Task: estimate the SCAN result for the niobium molybdenum nitride NbMoN<sub>2</sub> [Pmma].
Answer: average DOS within approximately ±0.2 eV of the Fermi level 0.441 states/eV per atom

Q: What does SCAN give for intermetallic Co<sub>2</sub>AuSn [P4/mmm]?
A: The average DOS within approximately ±0.2 eV of the Fermi level is 0.648 states/eV per atom, the average v<sub>F</sub> is 4.034 10⁵ m/s, the spin polarisation of the electronic states near the Fermi level is -45.61 % and the largest atomic spin magnetic moment is 1.507 μ_B.